DFT results

| Crystal | Space group | Case | Functional | Result |
|---|---|---|---|---|
| tetragonal FeRuSc4 | I422, no. 97 | at 4 GPa | PET-OMat-S (machine-learned potential) | elastic constant C44 13.56 GPa; ν_VRH 0.382; longitudinal acoustic velocity (polycrystalline average) 5.113 km s⁻¹; speed of sound (shear waves, polycrystal) 2.231 km s⁻¹; Debye temperature ΘD from the average sound velocity 283.4 K |
| monoclinic HgN2 | C2/m, no. 12 | at 2 GPa | TASK | computed E_gap 0.0 eV |